Computed values

Q: What does HSE give for Sr2Pd2TeSeO12 (C2)?
A: The theoretical band-gap energy is 3.47 eV.

Q: What does DFT-LDA give for RbMg4As3 (P4/mmm) (lattice parameters set to RbMg4Sb3 values)?
A: The electron band mass is 0.10 m_0.